First-principles data

RPBE + transition-state theory with a kT/h prefactor run on near-interface trivalent silicon (two Si back bonds, one O back bond), HfO2/SiO2 bilayer on Si(001), 0.6 Å into the Si from interface 1, the upper (001) face of Si against SiO2, total charge 0, reaction: Si-H + H2O → Si-OH + H2 (remark: one path at one site in one model; the products have a lower arrangement; not checked against measurements) finished: decadic logarithm of the ZPVE-corrected rate constant of the reverse reaction in s⁻¹ at 125 °C = -4.1, decadic logarithm of the ZPVE-corrected rate constant of the reverse reaction in s⁻¹ at 400 °C = 3.1
RPBE + transition-state theory with a kT/h prefactor run on O vacancy adjacent to the Si(001)/SiO2 interface in model 2, 1.4 Å into the amorphous SiO2 from interface 1, total charge 0, reaction: Si-Si + H2O → Si-OH + H-Si (remark: one path at one site in one model; not checked against measurements) finished: decadic logarithm of the ZPVE-corrected rate constant of the reverse reaction in s⁻¹ at 125 °C = -13.8, decadic logarithm of the ZPVE-corrected rate constant of the reverse reaction in s⁻¹ at 400 °C = -2.7
r2SCAN + transition-state theory with a kT/h prefactor run on an N dangling bond (backed by two Si) near the interface of nitrided SiO2 on Si0.75Ge0.25(110) strained to Si, 0.3 Å into the amorphous SiO2 from interface 2, total charge +1, reaction: N-H → bare N + H in a nearby bond (remark: one path at one site in one model; the atom ends bonded to another, not bare; the bonds that change differ from those named; a carrier stays in the bands, so the reacting atoms have another charge; not checked against measurements) finished: decadic logarithm of the ZPVE-corrected rate constant of the reverse reaction in s⁻¹ at 125 °C = -15.5, decadic logarithm of the ZPVE-corrected rate constant of the reverse reaction in s⁻¹ at 400 °C = -3.7